Q: What does r²SCAN give for an O atom (bonded to 1 In, 1 Ga and 2 Zn; 3.21 Å from the defect) at an O vacancy (charge 0; the missing O was bonded to 2 In, 1 Ga and 1 Zn; nearest metals In at 2.3 Å, In at 2.4 Å, Zn at 2.5 Å, Ga at 3.0 Å and Zn at 3.2 Å) in amorphous phase of In-Ga-Zn-O with 2:1:3 cation stoichiometry (remark: not checked against measurements; a learned potential made the glass; with the core hole its sign may differ)?
A: The initial-state O 1s binding-energy shift (relative to its element's mean in the defect-free film) is 0.46 eV and the initial-state O 1s binding-energy shift (relative to the same atom without the defect) is 0.22 eV.

Q: What does r²SCAN give for an interstitial Mn atom in Ta₄N₃ (I4/mmm, tetragonal) (ordered-vacancy NaCl-type structure)?
A: The Bader charge of Mn is -1.14 e, the magnetic moment of Mn is 0 μB, the relaxation volume is 12.4 Å³ and the shortest Mn-Ta distance is 2.20 Å.

Task: estimate the ωB97M-V/SMD//B3LYP-D4 result for the first transition state in the aqueous cleavage of the Ga-N bond of [Ga(OH)3-NH2]⁻ (a cluster model of GaN in an alkali) by F⁻ (3 further explicit waters, etchant at 1 mol/L, a path on which the metal first binds the new group; at this point: Ga-F forms) (remark: continuum solvation is poor at so high a charge).
Answer: Ga-N Wiberg bond order (bond to the leaving group) 0.36 and Ga-F Wiberg bond order (forming bond) 0.22

Task: estimate the HSE06//r²SCAN+rVV10 result for the reaction OH(surface) + HBr(g) → Br(surface) + H2O(g) on hydroxylated SnO₂(rutile)(110), 4.7 nm⁻² terminal / 4.7 nm⁻² bridging OH, with 4.7 nm⁻² OH → Br (A = 1.29 nm² per surface cell) (remark: not checked against measurements; sensitive to the slab's thickness).
Answer: mean reaction energy (from zero up to this coverage) -0.27 eV and mean reaction energy (from 2.3 per nm² up to this coverage) -0.12 eV

Task: estimate the HSE result for a Si substitutional on Al neighboring a Ga substitutional on Al in theta-Al₂O₃ (C2/m, monoclinic) (most stable geometry for each charge state) (remark: not checked against measurements).
Answer: change in formation energy at a hydrostatic volume change of -1.5% (charge +1, Fermi level at the valence band top) 13 meV, change in formation energy at a hydrostatic volume change of +1.5% (charge +1, Fermi level at the valence band top) -14 meV, change in formation energy at -2% biaxial strain in the (001) plane (charge +1, Fermi level at the valence band top) 48 meV, change in formation energy at +2% biaxial strain in the (001) plane (charge +1, Fermi level at the valence band top) -53 meV, change in formation energy at -1% strain under uniaxial stress along [100] (charge +1, Fermi level at the valence band top) 15 meV and change in formation energy at +1% strain under uniaxial stress along [100] (charge +1, Fermi level at the valence band top) -17 meV

Task: estimate the HISS result for a Si substitutional on Hf neighboring a Si substitutional on Hf in monoclinic HfO₂ (overall spin moment 0 μB when the defect charge is -2, 1 μB when it is -3, metastable arrangement when it is -2) (remark: a lower electronic state was found; one charge is never the lowest (negative U); the pair isn't bound at some charges; such values missed their lab check).
Answer: vertical photoionization energy (electron release from charge -3) 2.91 eV

Q: What does r²SCAN+rVV10 with HSE06 band edges + a hydrogenic model with r²SCAN's band mass give for interstitial B in BiSbTe3 (P2/m) (an ordered alloy) (remark: an unsure finite-size correction; a lower state may be missing; spin-orbit coupling matters here, and is left out; this method missed its lab check)?
A: The transition level above valence band (+1/0) is 0.60 eV and the transition level below conduction band (+1/0) is 0.00 eV.

Q: What does r²SCAN+rVV10 give for a single Ru adatom on Cu(100) with Sn in a quarter of its top layer (remark: this method missed its lab check on metal adatoms; a lower site may have been missed; the adatom is metastable, as it's lower once it enters or rearranges the surface; the adatom is partly embedded, or the surface buckles under it; the added element's arrangement is assumed)?
A: The adsorption energy from the free atom (negative if bound) is -3.793 eV.